First-principles data

With TASK on r2SCAN+rVV10 geometries, we obtain for (001)-oriented polar orthorhombic HfO2 (space group Pca2_1) between short-circuited molybdenum-terminated MoN(0001) electrodes (8 cation planes thick, NiAs-type MoN strained to fit the film, abrupt single-domain model, polarization counted from cubic fluorite) (remark: not checked against measurements; the electrode is strained by up to 5.7%) an Ez in the film (+z along the out-of-plane polarization) of 2.8 MV/cm. Calculations on Mo on Al's site at the coherent twin boundary on (111) in Al (Fm-3m) with r2SCAN (VASP) yield a ΔV_rel at a site remote from the fault plane of -2.5 Å^3.